{"formula": "diamond cubic Si", "sg": "Fd-3m", "case": "interstitial Sc, charge 0, spin 3/2, about Td symmetry, nucleus: Si with 4 Si at 2.34 to 2.45 Å and 1 Sc at 2.79 Å, 2.79 Å from the atom with the most spin, mean of 6 alike", "xc": "DFT-HSE06", "remark": "the ground state is unsure; sensitive to the k-mesh; the isotropic part lacks core polarization", "smallest-magnitude principal value of the ²⁹Si hyperfine tensor [MHz]": 3.71, "intermediate-magnitude principal value of the ²⁹Si hyperfine tensor [MHz]": -3.80, "largest-magnitude principal value of the ²⁹Si hyperfine tensor [MHz]": 3.88}